compound	symmetry	system	functional	mean density of states in a window of roughly ±0.2 eV centred on EF [states/eV per atom]
AuSnSb	Pmn2₁, #31	on the lattice of NiSnSb	MS-PBEl	0.418